First-principles data

crystal, system, method, isotropic hyperfine interaction with the oxygen-17 nucleus [MHz], "axial component of the ¹⁷O hyperfine tensor, (A∥ − A_iso)/2 [MHz]", ¹⁷O quadrupole coupling constant [MHz], integrated spin magnetization in the atom's Voronoi volume [electrons]
monoclinic hafnium(IV) oxide, "Os on the Hf site (Os_{Hf}), charge 0, spin 1, about C1 symmetry, nucleus: O with 3 Hf at 2.07 to 2.13 Å, 2.71 Å from the atom with the most spin", PBEsol on HSE06 geometries, -12.3, -4.09, 1.13, 0.058